compound & system & method & remark & quadrupole coupling C_Q of ⁶⁷Zn [MHz] \\
\hline
amorphous InGaZnO4 generated with a cooling rate of 3 K/ps & Zn atom (bonded to 4 O; 1.78 Å from the defect) at an O vacancy (charge 0; the missing O was bonded to 1 In, 1 Ga and 1 Zn; nearest metals Ga at 1.5 Å, Zn at 1.8 Å, In at 1.8 Å, In at 3.4 Å and Zn at 3.4 Å) & HSE06 on r2SCAN geometries & such values missed their lab check; a learned potential made the glass & -13.8 \\